- C3H8ClNO2 in P212121: r²SCAN+rVV10 CBM effective mass 13.00 m_e
- AgC4PN4F2 in Pbcm: r²SCAN CBM effective mass 11.00 m_e
- Mg30SnVO32 in P4/mmm: r²SCAN+U CBM effective mass 0.62 m_e
- RbKTiO3 in P21/m: r²SCAN CBM effective mass 2.50 m_e
- RhSnF6 in P-1: r²SCAN CBM effective mass 2.70 m_e
- BaSrO2 in R-3m: r²SCAN CBM effective mass 0.53 m_e
- C9H12N2O2S in P21: r²SCAN+rVV10 CBM effective mass 3.10 m_e
- RbLiHgBr4 in P21/m: r²SCAN+rVV10 CBM effective mass 0.58 m_e
- BaAl2As2 in P21/c: r²SCAN+rVV10 CBM effective mass 0.54 m_e
- Rb2NiCrSe4 in Fddd: r²SCAN+rVV10 CBM effective mass 21.00 m_e
- Ag5Cr2F12 in C2/m: r²SCAN+U CBM effective mass 7.00 m_e
- double perovskite Ca2ScNbO6: r²SCAN CBM effective mass 1.10 m_e
- K3LiCr2O8 in P-3m1: r²SCAN CBM effective mass 9.00 m_e
- Mg2Ni3O8 in C2/m: r²SCAN+U CBM effective mass 1.80 m_e
- Tl2AgVBr6 in P-1: r²SCAN+U+rVV10 CBM effective mass 18.00 m_e
- C8H12N2NiO4S in Pmc21: r²SCAN+rVV10 CBM effective mass 17.00 m_e
- Cs2LiGaCl6 in P-3m1: r²SCAN+rVV10 CBM effective mass 0.94 m_e
- Fe6O7F5 in Pm: r²SCAN+U CBM effective mass 1.30 m_e
- Pb6LaO7Br in Cmcm: r²SCAN+rVV10 CBM effective mass 0.38 m_e
- Na2CeCdO4 in P2/m: r²SCAN CBM effective mass 26.00 m_e
- Rb3Sm2ErS6 in C2/m: r²SCAN+rVV10 CBM effective mass 0.55 m_e
- K3Na2LiTeO6 in Cc: r²SCAN CBM effective mass 0.48 m_e
- SrPb2UO8 in Cmmm: r²SCAN CBM effective mass 0.78 m_e
- dipotassium cyanurate in Cmcm: r²SCAN CBM effective mass 2.80 m_e
- spinel cadmium indium selenide: r²SCAN+rVV10 CBM effective mass 0.08 m_e; vs lab value: CdIn2Se4 (phase not stated): electron mass 0.15 m_e (approximate, nearly independent of composition across the CdIn2Se4-CdIn2Te4 alloys, thermoelectric power)
- CuPdP2O7 in C2/c: r²SCAN CBM effective mass 2.20 m_e
- PtAu2F8 in P21/c: r²SCAN CBM effective mass 3.20 m_e
- Ta2O3(SeO4)2 in R-3m: r²SCAN+rVV10 CBM effective mass 0.77 m_e
- La8Cu7O19 in C2/c: r²SCAN CBM effective mass 6.10 m_e
- K2TlSmI6 in R3: r²SCAN+rVV10 CBM effective mass 1.20 m_e
- Pb2In(PO4)(P2O7) in P21/c: r²SCAN CBM effective mass 3.10 m_e
- Ac2TeS2 in P-3m1: r²SCAN+rVV10 CBM effective mass 0.61 m_e